amorphous InGaZnO₄ (a-InGaZnO₄), In atom (with a share of the trapped electrons; neighbours O at 2.12, 2.14 and 2.17 Å; nearest metal Zn at 2.62 Å; 2.55 Å from the defect) at interstitial H (charge -1; as a hydroxyl; nearest metals In at 2.6 Å, Zn at 2.6 Å, Ga at 2.7 Å, Ga at 2.8 Å and In at 3.0 Å) by DFT (r2SCAN) (remark: a learned potential made the glass; metals trap two of the electrons, and in HSE06 such forms are almost never as stable as charge +1; includes a lasting rearrangement of the glass) -> gain ΔN_s in sphere-integrated s-state occupation, referenced to the same atom in the defect-free system 0.19